{"formula": "amorphous InGaZnO4", "case": "In atom (neighbours O at 2.08, 2.14, 2.21, 2.26 and 2.28 Å; H at 1.89 Å; nearest metal Zn at 3.02 Å; 1.89 Å from the defect) at an O vacancy holding two H (charge 0; as two H on metals; the missing O was bonded to 3 In and 1 Zn; nearest metals Zn at 1.9 Å, In at 2.2 Å, In at 2.2 Å, In at 2.3 Å and Zn at 3.0 Å)", "xc": "HSE06 on r2SCAN geometries", "remark": "such values missed their lab check, which had only other elements; a learned potential made the glass", "indium-115 quadrupolar coupling C_Q [MHz]": 227, "quadrupolar asymmetry parameter ηQ": 0.05}